First-principles data

Within r2SCAN+U, K₂VO(P₂O₇) (space group P4bm) is found to have an electron effective mass in the ab plane of 20 m_0.
C12H10F3N3O (space group P-1) was studied in r2SCAN+rVV10, where its effective electron mass at 2° to the [101] direction equals 6.3 m_0 and its conduction-band effective mass 19° off the ac-plane normal equals 44 m_0.